Q: What does DFT (PBEsol) give for rhombohedral Au3AgZn4 (#166)?
A: The frequency of the lowest Γ-point optical mode (negative values denote imaginary frequencies) is 44.26 cm^-1.

Task: estimate the DFT (r2SCAN) result for rhombohedral Ti2PdCu2Zn2 (#166).
Answer: frequency of the lowest Γ-point optical mode (negative values denote imaginary frequencies) 96.31 cm^-1

Q: What does MACE-MPA-0+D3(BJ) (machine-learned potential) give for monoclinic BaPbHgO2Br2 (#8)?
A: The frequency of the lowest Γ-point optical mode (negative values denote imaginary frequencies) is 47.30 cm^-1.

Task: estimate the DFT (PBEsol) result for Ti3Cu2Ga (P4/mmm).
Answer: frequency of the lowest Γ-point optical mode (negative values denote imaginary frequencies) 104.5 cm^-1